First-principles data

Ga₃In₂As₅ (space group Imm2) by r2SCAN meta-GGA → hole mass (harmonic mean over directions) 0.076 m_e
Mg₂K₃F₇ (space group I4/mmm) by TM → hole mass (harmonic mean over directions) 3.391 m_e
wolframite-type WMgO₄ (space group P2/c) by mTASK (remark: doubtful) → hole mass (harmonic mean over directions) 2.547 m_e
C10H9N3 (space group P-1) by rVV10 (remark: doubtful) → hole mass (harmonic mean over directions) 4.532 m_e
C₅H₅NO (space group P4₁2₁2), at 2 GPa by rVV10 → hole mass (harmonic mean over directions) 2.891 m_e
AlWO₄ (space group C2/m), +2% biaxial strain in the (100) plane by GLLB-SC (remark: doubtful) → hole mass (harmonic mean over directions) 7.182 m_e
GaCaNO (space group Pca2₁) by r2SCAN meta-GGA (remark: doubtful) → hole mass (harmonic mean over directions) 1.255 m_e
B4 MgSe by DFT (PBEsol) → hole mass (harmonic mean over directions) 0.522 m_e
MgHg2Zn3Te6 (space group Pmm2) by r2SCAN meta-GGA → hole mass (harmonic mean over directions) 0.214 m_e
Li2Si3O7 (space group Pbcm), +0.8% uniaxial strain along [100] by DFT (PBEsol) (remark: doubtful) → hole mass (harmonic mean over directions) 4.359 m_e
SnPbMg₂S₄ (space group P2/m) by TASK → hole mass (harmonic mean over directions) 0.357 m_e
C₂H₆N₄Se₂ (space group P2₁/c), +1.5% biaxial strain in the (001) plane, other dimensions held by rVV10 → hole mass (harmonic mean over directions) 1.293 m_e, energy relative to the unstrained cell 0.701 meV/atom, mean in-plane stress, positive in tension 0.587 GPa
Ga₃BP₄ (space group I-42m), at 6 GPa by GLLB-SC → hole mass (harmonic mean over directions) 0.281 m_e
CsSbTe₂ (space group R3m), +2.4% shear strain between [0001] and [11-20] by r2SCAN meta-GGA (remark: doubtful) → hole mass (harmonic mean over directions) 1.374 m_e
V₂Se₅ (space group Pmmn) by r2SCAN meta-GGA → hole mass (harmonic mean over directions) 0.744 m_e, median energy of the optical transitions 2.035 eV
BaCa2Sc4O9 (space group R-3m) by r2SCAN meta-GGA → hole mass (harmonic mean over directions) 1.375 m_e
SbGa3N4 (space group Cm) by DFT (PBEsol) → hole mass (harmonic mean over directions) 0.746 m_e
Ca4PdS6 (space group R-3c) by mBJ (remark: doubtful) → hole mass (harmonic mean over directions) 0.768 m_e
GaAl₃Se₆ (space group Cm), +3% biaxial strain in the (001) plane by GLLB-SC → hole mass (harmonic mean over directions) 0.631 m_e
KBrI₆ (space group R-3m) by DFT (PBEsol) → hole mass (harmonic mean over directions) 1.610 m_e
C₄H₂N₄S₄ (space group C2/c), at 3 GPa by DFT-LDA → hole mass (harmonic mean over directions) 2.507 m_e
ZnSn₃O₄ (space group Amm2) by r2SCAN+rVV10 → hole mass (harmonic mean over directions) 0.689 m_e
Ar (space group Im-3m), at 2 GPa by r2SCAN+D3(BJ) (remark: doubtful) → hole mass (harmonic mean over directions) 1.870 m_e
1T-PtS2 (space group P-3m1), +4.5% shear strain between [11-20] and [0001] by optB88-vdW (remark: doubtful) → hole mass (harmonic mean over directions) 0.461 m_e